{"formula": "amorphous SiO2 with 4.1 Si-CH3 per nm²", "case": "etch step (*O)3Si(CH3) + HF(g) → (*O)3SiF + CH4(g) (HF replacing CH3), initial bond lengths at one Si site: Si–O 1.62, 1.64, 1.67 Å, Si–C 1.85 Å, cell area 1.45 nm²", "xc": "ωB97M-V//r2SCAN+rVV10 with a CCSD(T) cluster correction", "remark": "r2SCAN+rVV10 missed its lab check on barriers; may include the release of crowding strain; one patch of a glass that a learned potential made; one site of one small amorphous model", "activation barrier relative to the adsorbed state [eV]": 2.06, "energy of the TS referenced to the separated reactants [eV]": 1.67, "reverse activation barrier relative to the adsorbed products [eV]": 3.56}
{"formula": "bare TiN(100)", "case": "reaction C6H9* + H2O → hexyne + OH* at a full inhibitor layer of 3-hexyne (bound by hexyne → C6H9* + ½ H2; 2.8 per nm²), 1.78 nm² cell", "xc": "rev-vdW-DF2//r2SCAN+rVV10", "remark": "r2SCAN+rVV10 missed its lab check on layers' densities and losses", "activation energy from the adsorbed state [eV]": 0.52, "transition-state energy referenced to the reactants at infinite separation [eV]": -0.47, "reaction energy to the adsorbed products, relative to the separated reactants [eV]": -1.30, "ΔE_rxn (separated reactants → separated products) [eV]": -0.23, "energy cost of desorbing the volatile by-product [eV]": 1.07}
{"formula": "H-terminated Si(100)-(2×1), one H per dimer atom", "case": "etch step H(g) → H (on its neighbour Si), with none of the surface's bonds parted (the first reaction of H• near the Si-Si back bond of (*Si)2SiH2; once the site has reacted with 1 H2), cell area 1.18 nm²", "xc": "r2SCAN+rVV10", "remark": "this method missed its lab check on barriers; another bond may react more easily; no saddle was found; semilocal DFT tends to lower or remove radicals' barriers", "activation energy referenced to the starting configuration of the path [eV]": 0.00}
{"formula": "otherwise H-terminated Si(001)-(2×1) with rebonded SB steps", "case": "reaction SiH4(g) → SiH3* + H* (dissociative adsorption) at two neighbouring rebonded atoms at a step's foot (bare Ge and bare Ge), surface supercell of 4.73 nm²", "xc": "rev-vdW-DF2//r2SCAN+rVV10", "remark": "r2SCAN+rVV10 missed its lab check on barriers", "activation barrier relative to the adsorbed state [eV]": 0.16, "apparent barrier referenced to separated reactants [eV]": -0.29, "activation energy for the back reaction [eV]": 1.54}
{"formula": "Ge(110) surface with each topmost Ge atom bonded to one H atom", "case": "etch step (*Ge)(*GeH)2GeF + HF(g) + H2O(g) → (*Ge)(*GeH)GeF2 + *GeH2 + H2O(g) (HF breaking the Ge-Ge chain bond, with H2O as the proton's relay), in-plane cell area of 1.36 nm²", "xc": "r2SCAN+rVV10", "remark": "this method missed its lab check on barriers", "activation barrier relative to the adsorbed reactants [eV]": 2.20, "ΔE‡ measured from the separated reactants [eV]": 1.24, "Ea,rev (from adsorbed products) [eV]": 1.18}
{"formula": "H-covered GaN(0001)-2×2 with N adatoms", "case": "reaction Mg(C5H5)2(g) + H* → MgC5H5* + C5H6(g) (exchange with a surface group; the molecule's C atom bonds to the surface group's H atom, and the rest of the molecule stays on the surface) at a surface N adatom, 1.05 nm² cell", "xc": "r2SCAN+rVV10", "remark": "not checked against measurements; the saddle covers only part of the step", "activation barrier relative to the adsorbed state [eV]": 1.61, "apparent barrier referenced to separated reactants [eV]": 0.59, "reverse barrier (from the adsorbed state) [eV]": 0.68, "overall energy barrier including desorption (largest rise from any state to a later one) [eV]": 1.74}
{"formula": "H-covered 4H-SiC(0001)", "case": "reaction CH4(g) + H* → CH3* + H2(g) (exchange with a surface group; the two bonds swap partners) at a surface Si atom, 0.98 nm² cell", "xc": "ωB97M-V//r2SCAN+rVV10 with a CCSD(T) cluster correction", "remark": "not checked against measurements", "activation barrier relative to the adsorbed state [eV]": 3.71, "apparent barrier referenced to separated reactants [eV]": 3.60, "Ea,rev (from adsorbed products) [eV]": 3.50, "overall energy barrier including desorption (largest rise from any state to a later one) [eV]": 3.71}
{"formula": "amorphous HfO2 with 6.7 OH per nm²", "case": "reaction O-H* + Hf(NEtMe)4 → O-Hf(NEtMe)3* + HNEtMe (Hf(NEtMe)4 = tetrakis(ethylmethylamido)hafnium) at a full inhibitor layer of aniline (bound by aniline + OH* → C6H6N* + H2O; 4.2 per nm²), less one molecule per cell,, 1.19 nm² cell", "xc": "rev-vdW-DF2//r2SCAN+rVV10", "remark": "not checked against measurements; a surface atom is drawn up, over an unknown barrier; an unconfirmed saddle; crowded by its periodic images; one patch of a glass that a learned potential made", "activation energy from the adsorbed state [eV]": 1.04}
{"formula": "F-terminated wurtzite ZnO(10-10) with 11.9 F/nm²", "case": "ligand transfer F* + GaCl3 → Cl* + GaFCl2, which hands Cl to a top Zn atom (originally bonded to 4 F and 1 O), cell area 1.34 nm²", "xc": "RPBE//r2SCAN+rVV10", "remark": "r2SCAN+rVV10 missed its lab check on barriers; a higher saddle may lie on the way; a lower path may exist; a surface atom is also pulled from its site; the barrier may be largely the molecule's release from another site; the surface is metastable, as it has a lower form", "activation barrier relative to the adsorbed state [eV]": -0.07, "energy of the TS referenced to the separated reactants [eV]": 0.65, "reverse activation barrier relative to the adsorbed products [eV]": 0.42}
{"formula": "a-Si3N4 with an areal density of 4.3 per nm² for NH2 and 4.3 per nm² for NH", "case": "reaction N-H* + SiH3Cl → N-SiH3* + HCl, supercell area of 1.16 nm²", "xc": "HSE06-D3(BJ)//r2SCAN+rVV10", "remark": "r2SCAN+rVV10 missed its lab check on barriers; its edge-sharing tetrahedra may be unusually reactive; one patch of a glass that a learned potential made; the slab has a lower form", "activation energy from the adsorbed state [eV]": 0.69, "transition-state energy referenced to the reactants at infinite separation [eV]": -0.35}